PBEsol ΔSCF on r²SCAN+rVV10 geometries run on bare W(110), surface W atom (bonded to 10 W, and to N of the adsorbate; 0.2 Å above the adsorbate-free surface's top heavy atom; one of 3 alike) beside intact adsorbed Zr(NMe2)4, coverage 0.88 per nm² (remark: its lab check passed, but had no case like this; at best metastable, as a reacted form is lower) finished: W 4f7/2 binding energy (referenced to the Fermi level, calibrated to one measured line) = 31.29 eV, W 4f7/2 binding energy shift relative to the substrate peak = -0.10 eV
PBEsol ΔSCF on r²SCAN+rVV10 geometries run on clean NiAl(110) surface, W atom (bonded to O and 4 Cl, and to Ni of the surface) of intact adsorbed WOCl4, surface coverage 1.08 nm⁻² (remark: its lab check passed, but had no case like this; partly dissociated, with a bond stretched by over 18%; its calibration, in a metal, may not carry over; less sure for a transition metal in a compound) finished: W 4f7/2 binding energy (referenced to the Fermi level, calibrated to one measured line) = 32.74 eV
HSE06 ΔSCF on r²SCAN+rVV10 geometries run on amorphous InGaZnO4 with 6.9 OH groups/nm², W atom (in C8H18N2W; bonded to 2 N, and to 2 O of the surface) of the adsorbed product of the step O-H* + O-W(NtBu)2(NMe2)* → (O)2W(NtBu)2* + HNMe2 (earlier: W(NtBu)2(NMe2)2 binds at O-H and loses NMe2 as HNMe2), surface coverage 0.86 nm⁻² (remark: its lab check passed, but had no case like this; one small patch, and a learned potential made the glass; the surface is metastable, as it has a lower form; its calibration, in a metal, may not carry over; the product may have lower forms; less sure for a transition metal in a compound) finished: W 4f7/2 binding energy (referenced to the vacuum level of the adsorbate-free surface, calibrated to one measured line) = 38.88 eV
RPBE ΔSCF on r²SCAN+rVV10 geometries run on clean Ir(111), W atom (in C5O5W; bonded to 5 C, and to 3 Ir of the surface) of the adsorbed product of the step W(CO)6 → W(CO)5* + CO*, surface coverage 0.98 nm⁻² (remark: its lab check passed, but had no case like this; its calibration, in a metal, may not carry over; the product may have lower forms; less sure for a transition metal in a compound) finished: W 4f7/2 binding energy (referenced to the Fermi level, calibrated to one measured line) = 30.99 eV